First-principles data

When H at an interstitial site in Ta (P4₂/mnm) (a further low-energy defect structure, 4 Ta adjacent to the H atom, which lies 1.93 Å from the closest ideal Ta site) is calculated with r2SCAN (remark: not checked against measurements), the relative energy (above r2SCAN's most stable site, which has H next to 4 Ta; without zero-point energy) is 0.06 eV.